Calculated properties

bixbyite In$_2$O$_3$ (Ia$\bar{3}$, no. 206), substitutional Mg on the In site, In site, CN = 6 (O), d$_{avg}$ = 2.19 Å, M = 1 μB (q = 0), 0 μB (q = -1), metastable at q = -1 by HSE06 (remark: the same atoms are lower as another defect; the host also self-traps holes; such energies were too low in their lab check) => vertical photoionization energy (hole release from charge 0) 2.23 eV
the gas-phase ligand exchange ScCp2Cl + Al(CH3)3 → Sc(CH3)Cp2 + Al(CH3)2Cl by collision-limit rate theory on PW6B95-D3(BJ)//ωB97X-D3(BJ) (remark: not checked against measurements; no saddle was found, and the real rate may be far lower) => log10 of an upper bound on the rate constant in cm³ molecule⁻¹ s⁻¹ (100 °C, high-pressure limit) -18.3, log10 of an upper bound on the rate constant in cm³ molecule⁻¹ s⁻¹ (200 °C, high-pressure limit) -16.3, log10 of an upper bound on the rate constant in cm³ molecule⁻¹ s⁻¹ (300 °C, high-pressure limit) -15.0, log10 of an upper bound on the rate constant in cm³ molecule⁻¹ s⁻¹ (400 °C, high-pressure limit) -14.1
an extra Ir atom in amorphous Al2O3, charge 0, mean over cells by r2SCAN (remark: a learned potential made the glass) => strain energy of the glass (at the transition state of migration) 4.13 eV
gaseous GeH2(iBu), name: dihydrido(isobutyl)germanium by G0W0@ωB97X-D3(BJ)//ωB97X-D3(BJ) (remark: not checked against measurements) => binding energy of occupied level 1 (counted from the highest, with levels of like energy grouped) 8.0 eV, binding energy of occupied level 2 (counted from the highest, with levels of like energy grouped) 10.5 eV, binding energy of occupied level 3 (counted from the highest, with levels of like energy grouped) 10.8 eV, binding energy of occupied level 4 (counted from the highest, with levels of like energy grouped) 11.6 eV, binding energy of occupied level 5 (counted from the highest, with levels of like energy grouped) 11.8 eV, binding energy of occupied level 6 (counted from the highest, with levels of like energy grouped) 12.0 eV
β-Si$_3$N$_4$(0001) with 6.0 × 10¹⁴ OH/cm² and 6.0 × 10¹⁴ NH/cm², etch step (*N)2SiF2 + HCl(g) → (*N)SiClF2 + *NH (HCl breaking the Si-N back bond; once the site has reacted with 1 HF; the site also has a dative bond to *NH2), 1.50 nm² slab model by HSE06-D3(BJ)//r2SCAN+rVV10 (remark: not checked against measurements; a proton is already shared or passed in the adsorbed state; other bonds change too; the surface is metastable, as it has a lower form) => adsorption energy before reaction (negative if bound) -0.65 eV
a-InGaZnO (In:Ga:Zn = 1:4:1), O atom (bonded to 3 Ga and 1 Zn; 2.89 Å from the defect) at an O vacancy (charge +2; the missing O was bonded to 1 In, 2 Ga and 1 Zn; nearest metals In at 2.4 Å, Ga at 2.5 Å, Zn at 2.7 Å, Ga at 2.8 Å and Zn at 3.2 Å) by r2SCAN (remark: such values missed their lab check; a learned potential made the glass; includes a lasting rearrangement of the glass) => quadrupole coupling C_Q of ¹⁷O -3.20 MHz, field-gradient asymmetry η 0.15
Si2 Ta1 (P6$_2$22, no. 180), vacancy-assisted Ca migration, on the Si sublattice, in a pair with one Si vacancy by RPBE on r2SCAN geometries (remark: not checked against measurements; activation energies built on it missed their lab check) => migration barrier (along [001]) 1.95 eV, upper bound on the migration barrier (in all three dimensions) 2.17 eV, top of the highest hop in which the guest moves (above the lowest guest-vacancy pair) 1.78 eV
non-crystalline Ga$_2$O$_3$, O atom (bonded to 3 Ga at 1.82 to 1.94 Å), quenched structure 6, no defects by r2SCAN (remark: such values missed their lab check; a learned potential made the glass) => quadrupole coupling C_Q of ¹⁷O 5.28 MHz, field-gradient asymmetry η 0.01
2H-MoSe$_2$, substitutional Li on the Mo site by DD-RSH-CAM => zero phonon line (hole capture at charge -2) 0.83 eV, relaxation energy (hole capture at charge -2) 0.04 eV, emission peak if radiative (hole capture at charge -2) 0.78 eV, emission width at 300 K (hole capture at charge -2) 0.11 eV
clean Mo(110) + 3.6 F/nm², recoil ejection of F from the surface, outermost surface F, 3-fold coordinated to Mo, kicked straight out along the normal, lateral cell area 0.84 nm², 0 K by r2SCAN molecular dynamics (remark: this method missed its lab check on differences between elements' cohesive energies; the fragment may still share charge with the slab where its flight was stopped; from the kinematics of one elastic head-on hit from behind, so not a sputtering threshold) => minimum He ion energy to give the threshold recoil 9.65 eV, minimum Ne ion energy to give the threshold recoil 5.55 eV, minimum Ar ion energy to give the threshold recoil 6.35 eV, minimum Kr ion energy to give the threshold recoil 9.20 eV, minimum Xe ion energy to give the threshold recoil 12.6 eV, minimum electron energy to give the threshold recoil 46.0 keV
dicobalt hexacarbonyl tert-butylacetylene adsorbed on amorphous HfO2 with 6.7 F per nm², not dissociated, surface concentration 0.84E14 cm-2 by RPBE-D3//r2SCAN+rVV10 (remark: not checked against measurements; one small patch, and a learned potential made the glass; the surface is metastable, as it has a lower form) => adsorption energy (negative if bound) -1.05 eV
reaction Mo(N(CH3)2)* → Mo* + N(CH3)2* on Mo/Si-terminated tetragonal MoSi2(110) by RPBE//rev-vdW-DF2 => activation barrier from the adsorbed reactant 1.30 eV
gas-phase insertion pathway from SiBr$_4$ + GeH$_2$ to GeH$_2$BrSiBr$_3$ by transition-state theory with Eckart tunneling on CCSD(T)//ωB97X-D3(BJ) (remark: the same calculation in ωB97M-V missed its lab check on rates; overstated, as the saddle lies below the reactants; may be far slower at low pressure; its basis overbinds saddles with such heavy atoms, so the barrier is probably too low) => log10 of the rate constant in cm³ molecule⁻¹ s⁻¹ (100 °C, high-pressure limit) -14.2, log10 of the rate constant in cm³ molecule⁻¹ s⁻¹ (200 °C, high-pressure limit) -14.1, log10 of the rate constant in cm³ molecule⁻¹ s⁻¹ (300 °C, high-pressure limit) -14.0, log10 of the rate constant in cm³ molecule⁻¹ s⁻¹ (400 °C, high-pressure limit) -13.9
a-InGaZnO (In:Ga:Zn = 1:1:2), Zn atom (neighbours O at 1.98, 1.99 and 2.00 Å; H at 1.60 Å; nearest metal Zn at 2.77 Å; 1.6 Å from the defect) at an O vacancy holding two H (charge 0; as two H on metals; the missing O was bonded to 1 Ga and 2 Zn; nearest metals Ga at 1.9 Å, Zn at 1.9 Å, Zn at 2.1 Å, Zn at 3.1 Å and Ga at 3.3 Å) by r2SCAN (remark: not checked against measurements; a learned potential made the glass; with the core hole its sign may differ) => initial-state Zn 1s binding-energy shift (relative to its element's mean in the defect-free film) 0.44 eV, initial-state Zn 1s binding-energy shift (relative to the same atom without the defect) 0.40 eV
zinc on the hafnium site near the interface of a-HfO$_2$ on a-InGa$_3$Zn$_2$O$_8$, 0.9 Å from interface 2 in a-HfO$_2$, coordinated by 6 O by HISS (remark: one site in one model; shallow levels aren't counted; includes a wider rearrangement of the stack) => stable charge with the Fermi level at the VBM of amorphous InGa3Zn2O8 2 e, stable charge with the Fermi level at the CBM of amorphous InGa3Zn2O8 -2 e
Ge+Ce co-substituted Hf$_{0.5}$Zr$_{0.5}$O$_2$ with the tetragonal P42/nmc structure (cation-site fractions: 3.12% Ge, 3.12% Ce), relaxed lattice parameters and positions (zero stress), one Hf$_{15}$Zr$_{15}$GeCeO$_{64}$ SQS, no configurational averaging by r2SCAN+rVV10 (remark: not checked against measurements) => mean optical permittivity 4.98
MgZnO2 (Pmc21), Rh on Mg's site, an ordered alloy, with the pure elements as reservoirs by rev-vdW-DF2 with HSE06 band edges (remark: not checked against measurements) => formation energy with Fermi level in mid gap 6.51 eV, most stable charge with Fermi level in mid gap 1 e
gas-phase reaction of InCl$_3$ with CH$_3$CH(CH$_3$)OH to form In(CH$_3$CH(CH$_3$)O)Cl$_2$ by proton transfer and HCl elimination by PW6B95-D3(BJ)//ωB97X-D3(BJ) => reaction enthalpy at 298 K 74.0 kJ/mol
C1 W1 (P$\bar{6}$m2, no. 187), vacancy-assisted Cr migration, on the W sublattice, in a pair with one W vacancy by RPBE on r2SCAN geometries => magnetic moment of Cr (at the transition state) 0.69 μB
glassy MgSiO$_3$, reaction Mg-O + NH3 → Mg-NH2 + H-O of one molecule with one Mg-O bond, for one 1.91 Å bond chosen for a low-energy transition state, attacked Mg bonded to 5 O, leaving O bonded to 1 Si and 2 Mg at 88° and 170° to that bond by PBE0-D3(BJ) on r2SCAN+rVV10 geometries (remark: barely checked against measurements; a learned potential made the glass; other bonds change too; probably about 0.2 eV too low, to judge by coupled cluster on molecules; the search is unsure in glasses with a metal; includes the molecule's move from another atom, where it may react more easily; the attacked bond doesn't fully break) => activation barrier (from the molecule's lowest state beside the bond) 1.18 eV
monoclinic ZrO$_2$ (P2$_1$/c, no. 14), substitutional N on the O site, 3-fold Zr-coordinated O site, mean distance 2.09 Å, total magnetic moment 0 μB for q = +1 and 1 μB for q = 0 by r2SCAN (remark: one charge is never the lowest (negative U); a lower electronic state was found; one vibration describes it poorly; such values missed their lab check) => Huang Rhys factor (charge +1, from the geometry of charge 0) 24, effective phonon energy (charge +1, along the +1/0 configuration coordinate) 71 meV, effective phonon energy (charge 0, along the +1/0 configuration coordinate) 37 meV
4H-SiC, substitutional S on the C site complexed with substitutional Ti on the Si site, 4H polytype, +1 charge state, Cs symmetry close to C_3v by r2SCAN => mean distance from S to 3 Si neighbours (for the defect's S) 2.174 Å, net spin moment 1 μB
C_Si near the 4H-SiC(0001)/Al$_2$O$_3$ interface, 3.4 Å from interface 1 toward the 4H-SiC bulk, Si face (0001) of 4H-SiC in contact with Al$_2$O$_3$, C-coordinated site, CN = 4 by HSE06 (remark: one site in one model; shallow levels aren't counted) => stable charge across the gap of 4H-SiC 0.00 e
partially F-substituted Ge(100)-(2×1):Cl (one Cl per dimer atom, 0.8 Cl nm⁻² exchanged for F), reaction Cl(surface) + 1/2 F2(g) → F(surface) + 1/2 Cl2(g), A = 1.28 nm² per surface cell by RPBE//r2SCAN+rVV10 (remark: r2SCAN+rVV10 missed its lab check on metals) => mean reaction energy (from zero up to this coverage) -1.52 eV